formula; space group; case; theory; atomic volume [Å³/atom]
PbBiFeTiO6; Imm2; -1% biaxial strain in the (100) plane; DFT (r2SCAN); 13.1
Ti5S8; C2/m, No. 12; -; DFT (PBE); 18.3
GdTaP2Cl2; R-3m; -; PET-OMat-S (machine-learned potential); 22.2
Ta3Ru5B2; P4/mbm, No. 127; [110] axis strained uniaxially by -2.4%; PET-MAD-S 1.6 (machine-learned potential); 13.1